First-principles data

According to r2SCAN meta-GGA, Mo5 Ta6 Ti1 (Cmmm) has a Ti 3d PDOS at EF (states/eV/Ti atom) of 1.79, a Ta 5d PDOS at EF (states/eV/Ta atom) of 0.66 and a Mo 4d PDOS at EF (states/eV/Mo atom) of 0.72.
At the r2SCAN meta-GGA level, Au1 Cu2 Mg2 Sc2 Zn1 (P-4m2) shows a mean Sc Bader volume of 11.4 Å^3, a mean Mg Bader volume of 6.0 Å^3, a mean Cu Bader volume of 22.7 Å^3, a mean Au Bader volume of 30.4 Å^3 and a mean Zn Bader volume of 25.2 Å^3.
According to r2SCAN+rVV10, Ho2 K3 Sc1 Te6 (C2/m) has a closest Sc–Te contact distance of 2.97 Å, a closest Ho–Te contact distance of 3.07 Å and a closest K–Te contact distance of 3.44 Å.
According to r2SCAN+U shifted to the HSE06 gap, Fe4 Mg1 Ni1 O8 (R3m) has an ordinary index no at 589 nm (E ⊥ c) of 2.23 and a nc(589 nm) of 2.16.